Ge<sub>5</sub>Si<sub>10</sub>C [P3m1, No. 156]
functional: AM05
density of states within about 0.4 eV of the Fermi level: 0.077 states/eV per atom

C<sub>18</sub>H<sub>12</sub>N<sub>2</sub>Se<sub>2</sub> [P-1, No. 2], at 2 GPa
functional: rVV10
density of states within about 0.4 eV of the Fermi level: 0.056 states/eV per atom

ordered MoIn<sub>0.5</sub>Ga<sub>0.5</sub>O<sub>4</sub> [Imm2, No. 44], at 7.5 GPa
functional: PBEsol
density of states within about 0.4 eV of the Fermi level: 0.385 states/eV per atom
spin polarisation near the Fermi level: 34.00 %
largest spin moment on one atom: 0.930 μB

MnFePdNi [Pmmm, No. 47]
functional: MS2
density of states within about 0.4 eV of the Fermi level: 0.653 states/eV per atom
largest spin moment on one atom: 3.579 μB

NiZnAs [Pmn21]
functional: PBEsol
density of states within about 0.4 eV of the Fermi level: 0.409 states/eV per atom
energy relative to the F-43m structure: 55.27 meV/atom

ordered AgSnSi<sub>0.5</sub>Ge<sub>0.5</sub>Se<sub>4</sub> [C2, No. 5], -3% biaxial strain in the (010) plane
functional: HSE06
density of states within about 0.4 eV of the Fermi level: 0.352 states/eV per atom

FePd4Zn [P4/mmm]
functional: PBEsol
remark: not the ground state
density of states within about 0.4 eV of the Fermi level: 0.741 states/eV per atom
largest spin moment on one atom: 3.076 μB

Pd<sub>6</sub>Au<sub>5</sub>In [P2/m, No. 10]
functional: HSE06
density of states within about 0.4 eV of the Fermi level: 0.222 states/eV per atom

Ir2Co [C2/m]
functional: LDA
density of states within about 0.4 eV of the Fermi level: 1.316 states/eV per atom
spin polarisation near the Fermi level: -2.49 %
largest spin moment on one atom: 1.360 μB

V5S4Se6 [P3m1], -3.6% uniaxial strain along [1-100]
functional: rMS-RPBEl
density of states within about 0.4 eV of the Fermi level: 0.610 states/eV per atom

HfGe [Pnma, No. 62], on the lattice of HfSi
functional: r²SCAN
density of states within about 0.4 eV of the Fermi level: 0.228 states/eV per atom
shear modulus (Hill average): 94.36 GPa
Young's modulus (Hill average): 242.1 GPa
Poisson's ratio (Hill average): 0.283
longitudinal speed of sound in a polycrystal: 5.030 km/s
transverse speed of sound in a polycrystal: 2.767 km/s

Al12W2NbTi [Pmmm], +1% uniaxial strain along [100]
functional: PBEsol
density of states within about 0.4 eV of the Fermi level: 0.352 states/eV per atom
energy relative to the unstrained cell: 0.739 meV/atom
uniaxial stress, positive in tension: 1.532 GPa

ZrCoGe [Pnma], +1% biaxial strain in the (001) plane
functional: PBEsol
density of states within about 0.4 eV of the Fermi level: 0.726 states/eV per atom
energy relative to the unstrained cell: 2.457 meV/atom
mean in-plane stress, positive in tension: 2.506 GPa

Nb8Ni3Pt [C2/m]
functional: AM05
density of states within about 0.4 eV of the Fermi level: 0.853 states/eV per atom

NbZr<sub>3</sub>SnO<sub>10</sub> [R3m, No. 160]
functional: PBEsol
density of states within about 0.4 eV of the Fermi level: 0.185 states/eV per atom

Fe<sub>5</sub>PdNi<sub>6</sub> [Cmmm, No. 65], -4.5% uniaxial strain along [100], other dimensions held
functional: vdW-DF2
density of states within about 0.4 eV of the Fermi level: 0.998 states/eV per atom
spin polarisation near the Fermi level: -21.98 %
largest spin moment on one atom: 2.473 μB

NbSn<sub>3</sub>SSe<sub>7</sub> [P3m1, No. 156]
functional: r²SCAN+D3(BJ)-ATM
density of states within about 0.4 eV of the Fermi level: 0.210 states/eV per atom

SrMoFeP<sub>2</sub> [I-4m2, No. 119], spins up-up-down
functional: mBEEF
density of states within about 0.4 eV of the Fermi level: 0.459 states/eV per atom
spin polarisation near the Fermi level: -6.80 %
largest spin moment on one atom: 2.337 μB

Mg<sub>3</sub>HfTi<sub>2</sub>Ag<sub>6</sub> [Cmmm, No. 65], -2% uniaxial strain along [100]
functional: r²SCAN
density of states within about 0.4 eV of the Fermi level: 0.559 states/eV per atom
spin polarisation near the Fermi level: 19.34 %
largest spin moment on one atom: 1.170 μB
energy relative to the unstrained cell: 1.158 meV/atom
uniaxial stress, positive in tension: -1.114 GPa

Co<sub>3</sub>Si [Pm-3m, No. 221], no spin
functional: LDA
density of states within about 0.4 eV of the Fermi level: 1.565 states/eV per atom

Ru2Co4PtGeSi4 [I4mm]
functional: PBEsol
density of states within about 0.4 eV of the Fermi level: 0.679 states/eV per atom
spin polarisation near the Fermi level: -7.77 %
largest spin moment on one atom: 0.626 μB

TaNb<sub>5</sub>C<sub>6</sub> [R32, No. 155], -1.5% biaxial strain in the (0001) plane
functional: r²SCAN
density of states within about 0.4 eV of the Fermi level: 0.394 states/eV per atom
energy relative to the unstrained cell: 10.65 meV/atom
mean in-plane stress, positive in tension: -8.915 GPa

Cu<sub>3</sub>Ag<sub>6</sub>In<sub>2</sub> [C2/m, No. 12]
functional: AM05
density of states within about 0.4 eV of the Fermi level: 0.288 states/eV per atom

IrPtCo<sub>6</sub>Si<sub>4</sub> [Pm, No. 6], -0.5% biaxial strain in the (001) plane
functional: r²SCAN
density of states within about 0.4 eV of the Fermi level: 0.545 states/eV per atom
spin polarisation near the Fermi level: -32.11 %
largest spin moment on one atom: 1.239 μB